Computed values

crystal, system, functional, remark, result
atomic Cl adsorbed on amorphous SiO2 with 4.1 F per nm², coverage 0.69 per nm², rev-vdW-DF2//r2SCAN+rVV10, "not checked against measurements; one small patch, and a learned potential made the glass; the surface is metastable, as it has a lower form", "E_slab+ads − E_slab − E_ads,free -0.40 eV; adsorption energy E_ads, with ½ E(Cl2) as the adsorbate reference 1.01 eV"
clean amorphous Al2O3 surface, "reaction Al* + TiCl4(g) → [1 Ti in Al's place, with 1 Cl adsorbed]* + AlCl3(g) at a top Al atom (originally bonded to 3 O), 1.11 nm² cell", HSE06-D3(BJ)//r2SCAN+rVV10, not checked against measurements; one patch of a glass that a learned potential made, ΔE of the conversion reaction -0.69 eV